Computed values

Within rev-vdW-DF2 on r²SCAN+rVV10 geometries, Ta single atom + 2 V_S2 (adjacent columns) in free-standing 1H-WS₂ monolayer (remark: the same calculation in r2SCAN+rVV10 missed its lab check) is found to have a −ΔE_ads at the most stable site, relative to the free atom of 6.79 eV, a relative energy of the permeation transition state (reference: isolated atom) of -4.21 eV, an energy of the lowest-energy site referenced to the adatom on the pristine sheet of -4.55 eV and an energy at the through-sheet saddle point with respect to an adatom on the defect-free sheet of -1.97 eV.

An O atom (bonded to 3 In and 1 Zn at 2.01 to 2.23 Å) in amorphous indium gallium zinc oxide with an atomic ratio of In:Ga:Zn = 4:1:1 (pristine, quenched model 3) was studied in r²SCAN (remark: such values missed their lab check; a learned potential made the glass), where its C_Q(¹⁷O) equals 3.41 MHz and its EFG tensor asymmetry equals 0.23.

Within r²SCAN, Si on N's site next to a vacancy of N in β-Si3N4 (P63/m) (on the N site with 3 Si neighbours at a mean 1.74 Å and the N site with 3 Si neighbours at a mean 1.74 Å, net spin 0 μB at charge -2 and 1 μB at charge -3) (remark: such values missed their lab check) is found to have a relaxation energy in charge state -2, from the equilibrium geometry of charge state -3 of 0.77 eV, a S (q = -2, from the q = -3 geometry) of 14, a ħω_eff, charge state q = -2, along the -2/-3 configuration coordinate of 45 meV, a relaxation energy in charge state -3, from the equilibrium geometry of charge state -2 of 0.71 eV, a S (q = -3, from the q = -2 geometry) of 13 and a ħω_eff, charge state q = -3, along the -2/-3 configuration coordinate of 43 meV.

The etch step (*O)3SiF + PF3(g) → (*O)2SiF2 + *OPF2 (PF3 breaking the Si-O back bond) on amorphous SiO2 with 4.1 OH per nm² (at the Si that starts bonded to F at 1.58, O at 1.60, O at 1.61 and O at 1.63 Å, whose 1.63 Å bond breaks, 1.45 nm² cell) was studied in HSE06-D3(BJ)//r²SCAN+rVV10 (remark: not checked against measurements; one patch of a glass that a learned potential made; one site of one small amorphous model; the reference surface relaxed to a lower form; the surface is metastable, as it has a lower form), where its initial-state adsorption energy Ead (negative for binding) equals -0.44 eV and its ΔE (separated reactants → product) equals -1.30 eV.

Within a collision-limit estimate on ωB97M-V//PBE0-D3(BJ), the gas-phase reaction InH2(NMe2) → InH2 + NMe2 (remark: not checked against measurements) is found to have a log10(k∞,max/s⁻¹) at 200 °C of -10.5, a log10(k∞,max/s⁻¹) at 300 °C of -5.5 and a log10(k∞,max/s⁻¹) at 400 °C of -1.9.

Within HSE06 on r²SCAN+rVV10 geometries, polar orthorhombic (Pca21) ZrO2 with Mg on 3.12% of the cation sites and compensating vacancies on 1.56% of the O sites (clamped to the polar phase's (111) plane at +1% biaxial strain, in its own lowest orientation, one quasi-random Zr31MgO63 cell) (remark: not checked against measurements) is found to have an offset of the highest occupied level from that of the polar Pca2_1 film, aligned at the anions of 0.00 eV and a conduction band minimum relative to that of the polar Pca21 film (aligned at the anions) of 0.00 eV.

Tetrakis(dimethylamido)hafnium adsorbed on a full inhibitor layer of pyridine (bound by pyridine → C5H4N* + ½ H2; 4.7 per nm²) on clean W(110) surface (surface cell area 1.48 nm², p = 10 Pa) was studied in transition-state theory on optB88-vdW//r²SCAN+rVV10 (remark: not checked against measurements; with estimated vibrations), where its log10(equilibrium coverage) of the molecularly adsorbed species at 250 °C, as a fraction of sites and with reactions neglected equals -8.0.

Within PBE0-D3(BJ)/SMD//B3LYP-D4, silicon–oxygen bond hydrolysis by H2O(l) in hydrogen silsesquioxane modeled as the SiH₃–OSiH₃ cluster (associative pathway in pure water, 3 extra explicit H2O) (remark: this method missed its lab check; the change with temperature is unreliable) is found to have a log10 of the Eyring rate constant per bond (s⁻¹) in pure water at 80 °C of -0.2 and a log10 of the Eyring rate constant per bond (s⁻¹) in pure water at 160 °C of 0.7.

tetragonal (P42/nmc) Hf0.75Zr0.25O2 with La on 12.5% of the cation sites and compensating vacancies on 3.12% of the O sites (stress-free, one quasi-random Hf21Zr7La4O62 cell) was studied in LDA (remark: not checked against measurements; the tetragonal cell is distorted, and is tetragonal only on average; nearer to cubic than to tetragonal), where its average high-frequency dielectric constant ε∞ equals 5.22.

Within HSE06 ΔSCF on r²SCAN geometries, an In atom (neighbours O at 2.12, 2.21, 2.22, 2.25 and 2.46 Å; H at 1.79 Å; nearest metal Ga at 3.09 Å; 1.79 Å from the defect) at an O vacancy holding two H (charge 0; as two H on metals; the missing O was bonded to 2 In, 1 Ga and 1 Zn; nearest metals Ga at 1.8 Å, In at 2.2 Å, In at 2.3 Å, Zn at 2.3 Å and In at 3.6 Å) in a-InGaZnO₄ (cooling rate 270 K/ps) (remark: not checked against measurements; a learned potential made the glass) is found to have an In 3d core-level binding energy shift relative to the In average in the defect-free film of -0.54 eV.

Within RPBE//rev-vdW-DF2, CHCC on the silicon-terminated PtSi(011) surface, Miller index referred to axes b < a < c (remark: the same calculation in rev-vdW-DF2 missed its lab check) is found to have a reaction energy of formation from gaseous CH₄ and gaseous H₂ of 6.13 eV.

Within transition-state theory on ωB97M-V//r²SCAN+rVV10, B2H6 adsorbed on amorphous Si2N2O with 1.7 NH2, 3.4 OH and 3.4 NH per nm² (1.18 nm² cell, gas at 10 Pa) (remark: not checked against measurements; one patch of a glass that a learned potential made; the slab has a lower form) is found to have a log10(equilibrium coverage) of the molecularly adsorbed species at 250 °C, as a fraction of sites and with reactions neglected of -7.3.

Within r²SCAN+rVV10//rev-vdW-DF2, the step in which adsorbed CH₂CHO and adsorbed O react to give adsorbed CHCHO and adsorbed OH on Mo(321) (remark: not checked against measurements) is found to have a ΔrE for separately adsorbed species of 0.32 eV.

F on N's site next to P on N's site in wurtzite GaN (P63mc) (in its lowest form at each charge) was studied in DD-r²SCAN (remark: not checked against measurements), where its lowest eigenvalue of the elastic dipole tensor in charge state +2, with the Fermi level at the VBM (positive for lattice expansion) equals 20.6 eV, its middle eigenvalue of the elastic dipole tensor, charge state +2, EF at the valence band maximum (positive for lattice expansion) equals 28.4 eV and its largest eigenvalue of the defect force-dipole tensor at charge +2, with the Fermi level at the valence band edge (positive when the defect expands the lattice) equals 30.5 eV.

an isolated pair of neutral Nb and Lu atoms (lowest electronic state found, head-on collision, by centre-of-mass energy) was studied in scalar-relativistic CCSD(T) (remark: not checked against measurements; less sure, as one determinant describes the pair poorly), where its r_min(E = 1 eV) equals 1.889 Å, its r_min(E = 3 eV) equals 1.793 Å and its r_min(E = 10 eV) equals 1.615 Å.

A Zn atom (neighbours O at 1.93, 1.93 and 2.08 Å; nearest metal Ga at 2.81 Å; 2.14 Å from the defect) at an O vacancy holding one H (charge 0; as H on metal; the missing O was bonded to 2 Ga and 1 Zn; nearest metals Ga at 1.6 Å, Zn at 2.1 Å, Ga at 2.3 Å, Ga at 3.1 Å and Zn at 3.1 Å) in amorphous indium gallium zinc oxide with an atomic ratio of In:Ga:Zn = 1:2:1 was studied in r²SCAN (remark: a learned potential made the glass; this form is never the stable one in HSE06), where its spin-up minus spin-down s-electron count in the atomic PAW sphere equals 0.050 electrons, its p-orbital spin population in the atom's PAW sphere equals 0.052 electrons and its d spin density integrated over the atom's PAW sphere equals 0.012 electrons.

Within r²SCAN, cleavage through a sheet of P on Ru sites in the (0001) plane of Ru (P63/mmc) (3.95 P per nm² or 1 per 4 primitive cells of the plane, neutral cell, cut between atomic planes 2.13 Å apart) (remark: not checked against measurements) is found to have an ideal work of separation to form two relaxed surfaces of 4.62 J m⁻².

Within r²SCAN ΔSCF on r²SCAN+rVV10 geometries, a surface O atom (bonded to H and 2 Zn; accepting an H bond from O; 0.2 Å above the adsorbate-free surface's top heavy atom) beside reacted H2S (split into SH (on Zn) and H (on O)) on hydroxylated wurtzite ZnO(0001), with 5.6 bridging OH per nm² (coverage 0.92 per nm²) (remark: its lab check passed, but had no case like this; the slab has an unscreened polarization field; other products may be lower) is found to have an O 1s final-state shift vs. the substrate line of 1.08 eV.

Within harmonic transition-state theory on RPBE//rev-vdW-DF2, SiH₃F(ads) → SiH₂F(ads) + H(ads) on hexagonal MoSi₂(10-11) (Si termination) (remark: the surface itself rearranges; a pose with a barely broken bond is lower; the saddle is mainly another motion than the bond's breaking) is found to have a log10 kb (s⁻¹ per site, unit coverages) at 300 °C of 6.4.

Within CCSD(T)//PBE0-D3(BJ), the gas-phase reaction HfCl4(thf) → HfCl4 + THF (thf: tetrahydrofuran) (remark: not checked against measurements) is found to have a bond dissociation enthalpy at 298 K of 94.8 kJ/mol.

Within ωB97X-D3(BJ), gaseous AlFCl⁺ (singlet, cation of: chlorofluoroaluminium) is found to have a distance between Al and F of 1.596 Å, a distance between Al and Cl of 1.987 Å and an angle between the Al–Cl and Al–F bonds of 180 °.

The band of the twist of SiH2 bonded to C and Ge (mixed with the rock of CH3 bonded to Si; one mode per cell) at the reacting site after the step SiH3CH3(g) → SiH2CH3* + H* (at the two atoms of one dimer (bare Ge and bare Ge)) on (2×1) Si(001) with H termination everywhere else (lateral cell size 2.4 nm²) was studied in PBEsol (remark: the product may have lower forms), where its harmonic wavenumber equals 576 cm-1.

Within r²SCAN+rVV10, a (001)-oriented SrVO₃/P4mm-BaTiO₃/SrVO₃ heterostructure with VO₂-terminated electrodes under short-circuit boundary conditions (BaO-terminated film of 17 cation planes, cubic perovskite SrVO₃ electrodes coherently strained to the film, sharp interfaces, monodomain) (remark: not checked against measurements; carriers spilled into the film in r2SCAN+rVV10, so barriers and fields reflect a pinned band edge, not the interface) is found to have a zero-field polarization along the film normal for the mid-film geometry of 27.1 μC cm⁻² and a D at the film center of 26.1 μC cm⁻².

Within RPBE//PBE0-D3(BJ), the gas-phase reaction Si(CH3)3(OC(CH3)(CHC(CH3)(O))) → Hacac + Si(CH2)(CH3)2 (Hacac: acetylacetone (enol)) (remark: not checked against measurements) is found to have a ΔrH(298 K) of 209.7 kJ/mol.

Within r²SCAN-D4/SMD//B3LYP-D4, the splitting of the Si–N linkage of Si(OSiH₃)₂(OH)-NHSiH₃ (a molecular model of silicon oxynitride) by the OH⁻ anion in aqueous media (3 added explicit waters, c(etchant) = 1 mol/L, along the associative path) (remark: this method missed its lab check) is found to have a Gibbs free energy of association of the separated reactants into the reactant complex at 25 °C of -12.0 kJ/mol, a G(TS1) − G(separated reactants) for Si–O bond formation with H transfer at 25 °C of 32.2 kJ/mol, a G(first intermediate, adduct) − G(separated reactants) at 25 °C of -1.7 kJ/mol, a ΔG of TS2 vs. separated reactants (H transfer, 25 °C) of 27.8 kJ/mol, a Gibbs energy ΔG of the 2nd intermediate (addition complex) relative to the infinitely separated reactants at 25 °C of 22.5 kJ/mol and a G(product complex) − G(separated reactants) at 25 °C of -50.2 kJ/mol.

Within transition-state theory on r²SCAN+rVV10, FC6H4NH2 adsorbed on clean Cu(111) surface (lateral cell area: 0.88 nm²) is found to have an Arrhenius E_des for intact molecular desorption at 250 °C of 1.07 eV, a log10 A (s⁻¹), molecular desorption, 250 °C of 17.4, a log10 of the rate coefficient for molecular desorption in s⁻¹ at 150 °C of 4.6, a log10 of the rate coefficient for molecular desorption in s⁻¹ at 250 °C of 7.1, a log10 of the rate coefficient for molecular desorption in s⁻¹ at 350 °C of 8.7 and a log10 of the rate coefficient for molecular desorption in s⁻¹ at 450 °C of 9.9.

Within scalar-relativistic r²SCAN, an isolated pair of neutral Al and S atoms (lowest electronic state found, spin-unrestricted) is found to have a ⟨S²⟩ value at R = 0.9 Å of 0.76, a ⟨S²⟩ value at R = 1 Å of 0.76, a ⟨S²⟩ value at R = 1.1 Å of 0.76, a ⟨S²⟩ value at R = 1.2 Å of 0.76, a ⟨S²⟩ value at R = 1.3 Å of 0.76 and a ⟨S²⟩ value at R = 1.4 Å of 0.75.

The band of the antisymmetric C-O stretch of O bonded to C and Hf (one mode per cell) at the reacting site after the step OH* + CF3COOH → O2CCF3* + H2O on hydroxylated monoclinic HfO2(-111), with 2.3 terminal OH and 2.3 bridging OH per nm² (1.3 nm² cell) was studied in r²SCAN+rVV10 (remark: not checked against measurements; the product may have lower forms), where its absolute IR intensity A per cell (E-field perpendicular to the surface) equals 0.1 km/mol.

Within scalar-relativistic ωB97M-V, the sulfur–zirconium neutral-atom pair in isolation (lowest state found, classical two-body scattering using the repulsive portion of V(R), COM collision energy) (remark: not checked against measurements) is found to have a cross section for momentum transfer at an energy of 100 eV of 3.96 Å², a cross section for momentum transfer at an energy of 300 eV of 2.39 Å², a cross section for momentum transfer at an energy of 1000 eV of 1.16 Å² and a cross section for momentum transfer at an energy of 3000 eV of 0.556 Å².

the reaction Ti(CH3CH(CH3)O)3(NH)* → Ti(CH3CH(CH3)OH)(CH3CH(CH3)O)2N* on N/Ti-terminated TiN(100) was studied in rev-vdW-DF2 (remark: this method puts whole depositions too far uphill), where its ΔrE for separately adsorbed species equals 1.47 eV.

Within r²SCAN+rVV10, La,Ce-codoped t-ZrO₂ (P42/nmc) with 12.5% La and 6.25% Ce on the cation sublattice and 3.12% of O sites vacant for charge compensation (zero stress, one Zr₂₆La₄Ce₂O₆₂ special quasirandom structure (SQS)) (remark: not checked against measurements; the tetragonal cell is distorted, and is tetragonal only on average) is found to have a shortest axis of the pseudocubic unit cell of 5.182 Å, an intermediate axis length of the pseudocubic unit cell of 5.210 Å and a longest pseudocubic lattice parameter of 5.224 Å.

the gas-phase reaction e + AgF₂ → AgF + F⁺ + 2e was studied in PBE0-D3(BJ)//ωB97X-D3(BJ) (remark: not checked against measurements), where its thermochemical threshold at 0 K equals 19.48 eV.